At the r2SCAN with HSE06 band edges level, 4H-SiC(0001) with a Na overlayer (remark: this method failed its lab check) shows an electron barrier of 1.47 eV and a hole barrier of 1.67 eV.
At the r2SCAN+rVV10 with HSE06 band edges level, Pnma Ni2Si(001) on F-43m LuNiSb(110) (remark: this method failed a lab check: a barrier's change between two metals on one substrate) shows an electron barrier of 0.33 eV and a hole barrier of 0.02 eV.